{"compound": "gas-phase reaction GeMe3(NHMe) → GeHMe3 + HN=CH2", "method": "r²SCAN-D4//PBE0-D3(BJ)", "remark": "not checked against measurements", "enthalpy change of the reaction at 298 K [kJ/mol]": 120.5}
{"compound": "gas-phase reaction BH2OC(CH3)(CHC(CH3)(O)) → BHOC(CH3)(CHC(CH3)(O)) + H", "method": "PBE0-D3(BJ)", "remark": "not checked against measurements", "molar reaction enthalpy at 298 K [kJ/mol]": 231.0, "entropy change on reaction at a temperature of 298 K and a pressure of 1 bar [J/(mol K)]": 107}
{"compound": "the gas-phase reaction GeCl3(NiPr2) → GeHCl3 + iPrN=CMe2", "method": "CCSD(T)//PBE0-D3(BJ)", "remark": "not checked against measurements", "enthalpy change of the reaction at 298 K [kJ/mol]": 92.6}
{"compound": "the gas-phase abstraction RhH(CO)4 + CH3 → Rh(CO)4 + CH4", "method": "ωB97M-V//ωB97X-D3(BJ)", "remark": "this method missed its lab check on transition metals' reaction enthalpies", "ΔH of reaction at 298 K [kJ/mol]": -150.7, "Gibbs free energy of reaction at 100 °C and 1 bar [kJ/mol]": -149.2, "Gibbs free energy of reaction at 200 °C and 1 bar [kJ/mol]": -148.4, "Gibbs free energy of reaction at 300 °C and 1 bar [kJ/mol]": -147.2, "Gibbs free energy of reaction at 400 °C and 1 bar [kJ/mol]": -145.9}
{"compound": "silyl-transfer reaction GeCl4 + SiH2Cl2 → GeCl3SiHCl2 + HCl in the gas phase", "method": "PW6B95-D3(BJ)//ωB97X-D3(BJ)", "remark": "not checked against measurements", "ΔH of reaction at 298 K [kJ/mol]": 42.4}
{"compound": "the gas-phase reaction Pd(hfac)2 + HF → PdF(hfac) + Hhfac", "system": "hfac: hexafluoroacetylacetonato", "method": "ωB97M(2)//PBE0-D3(BJ)", "remark": "not checked against measurements", "enthalpy change of the reaction at 298 K [kJ/mol]": 188.0}
{"compound": "gas-phase reaction SiBrI3 → SiBrI2 + I", "method": "ωB97M-V//PBE0-D3(BJ)", "molar reaction enthalpy at 298 K [kJ/mol]": 268.2}
{"compound": "gas-phase reaction SiCl3(CH2CH2CH3) + SiH(NH2)3 → SiHCl2(CH2CH2CH3) + SiCl(NH2)3", "system": "second reactant: a molecular model of a hydride on nitride; surface modeled: silicon nitride", "method": "r²SCAN-D4//ωB97X-D3(BJ)", "remark": "not checked against measurements", "ΔH of reaction at 298 K [kJ/mol]": -18.1}
{"compound": "gas-phase reaction Sn(iPr)(NMe2)3 + HF → SnF(NMe2)3 + C3H8", "method": "ωB97M(2)//PBE0-D3(BJ)", "remark": "not checked against measurements", "enthalpy change of the reaction at 298 K [kJ/mol]": -87.5}
{"compound": "the gas-phase reaction Ir(EtCp)(C2H4)2 + H2 → IrH(C2H4)2 + EtCpH", "method": "ωB97M(2)//PBE0-D3(BJ)", "remark": "not checked against measurements", "enthalpy change of the reaction at 298 K [kJ/mol]": 228.4}
{"compound": "the gas-phase oxygen transfer Ru(chd)(CO)2 + N2O → RuO(chd)(CO)2 + N2", "system": "chd: 1,3-cyclohexadiene", "method": "PBE0-D3(BJ)//ωB97X-D3(BJ)", "remark": "the same calculation in ωB97M-V missed its lab check on transition metals' reaction enthalpies; a species has a lower, rearranged form", "ΔH of reaction at 298 K [kJ/mol]": -90.2}
{"compound": "the gas-phase reaction Al(CH3)2F → Al(CH3)2 + F", "method": "CCSD(T)//PBE0-D3(BJ)", "remark": "not checked against measurements", "molar reaction enthalpy at 298 K [kJ/mol]": 672.9}
{"compound": "the gas-phase protolysis MoF6 + HN(CH3)2 → Mo(N(CH3)2)F5 + HF", "method": "r²SCAN-D4//ωB97X-D3(BJ)", "remark": "the same calculation in ωB97M-V missed its lab check on transition metals' reaction enthalpies", "ΔH of reaction at 298 K [kJ/mol]": -6.3}
{"compound": "gas-phase reaction Al(N(CH3)2)2(CH3O) → Al(N(CH3)2)(CH3N)(CH3O) + CH3", "method": "ωB97M(2)//PBE0-D3(BJ)", "remark": "not checked against measurements", "molar reaction enthalpy at 298 K [kJ/mol]": 370.1}
{"compound": "gas-phase protolysis WH2Cp2 + HCl → WH2CpCl + CpH", "method": "PBE0-D3(BJ)//ωB97X-D3(BJ)", "remark": "the same calculation in ωB97M-V missed its lab check on transition metals' reaction enthalpies", "ΔH of reaction at 298 K [kJ/mol]": 122.1}
{"compound": "gas-phase reaction MoOF4 + C6H5OH → Mo(OC6H5)(OH)F4", "system": "second reactant: a molecular model of a phenolic hydroxyl; surface modeled: an oxidised carbon mask, or a resist", "method": "r²SCAN-D4//ωB97X-D3(BJ)", "remark": "not checked against measurements", "ΔH of reaction at 298 K [kJ/mol]": -12.3}
{"compound": "gas-phase addition Ta((CH3)3CN)(N(CH3)2)3 + H2 → TaH((CH3)3CNH)(N(CH3)2)3", "method": "ωB97M-V//ωB97X-D3(BJ)", "remark": "not checked against measurements", "ΔH of reaction at 298 K [kJ/mol]": 10.4, "Gibbs free energy of reaction at 100 °C and 1 bar [kJ/mol]": 54.9, "Gibbs free energy of reaction at 200 °C and 1 bar [kJ/mol]": 67.0, "Gibbs free energy of reaction at 300 °C and 1 bar [kJ/mol]": 79.2, "Gibbs free energy of reaction at 400 °C and 1 bar [kJ/mol]": 91.5}
{"compound": "gas-phase ligand exchange between RuF5 and Si2H6 to form RuHF4 and SiH3SiH2F", "method": "CCSD(T)//ωB97X-D3(BJ)", "remark": "not checked against measurements", "ΔH of reaction at 298 K [kJ/mol]": -217.2}
{"compound": "gas-phase reaction Ir(iPr-amd)(CO)2 + NH3 → Ir(NH2)(CO)2 + HiPr-amd", "system": "iPr-amd: N,N'-diisopropylacetamidinato", "method": "CCSD(T)//PBE0-D3(BJ)", "remark": "not checked against measurements", "enthalpy change of the reaction at 298 K [kJ/mol]": 140.6}
{"compound": "the gas-phase reaction Si(CH3)3(OCH3) + C6H5OH → Si(CH3)3(OC6H5) + CH3OH", "system": "second reactant: a molecular model of a phenolic hydroxyl; surface modeled: an oxidised carbon mask, or a resist", "method": "PBE0-D3(BJ)//ωB97X-D3(BJ)", "remark": "not checked against measurements", "ΔH of reaction at 298 K [kJ/mol]": 0.8}
{"compound": "gas-phase reaction AlH2(CH3CH(CH3)O) → AlH2 + CH3CH(CH3)O", "method": "r²SCAN-D4//PBE0-D3(BJ)", "remark": "not checked against measurements", "molar reaction enthalpy at 298 K [kJ/mol]": 459.8}
{"compound": "gas-phase reaction of RhCl3 with SiH4 giving the oxidative-addition product RhH(SiH3)Cl3", "method": "PW6B95-D3(BJ)//ωB97X-D3(BJ)", "remark": "the same calculation in ωB97M-V missed its lab check on transition metals' reaction enthalpies; a ground state's spin is unsure; a species has a lower, rearranged form; the bond is only partly broken in the product", "ΔH of reaction at 298 K [kJ/mol]": -70.3}
{"compound": "gas-phase reaction CH2CHOH → CH2CO + H2", "method": "optB88-vdW//PBE0-D3(BJ)", "remark": "not checked against measurements", "molar reaction enthalpy at 298 K [kJ/mol]": 52.3}
{"compound": "the gas-phase reaction InH3 + NH3 → InH2(NH2) + H2", "method": "CCSD(T)//PBE0-D3(BJ)", "remark": "not checked against measurements", "enthalpy change of the reaction at 298 K [kJ/mol]": -13.3}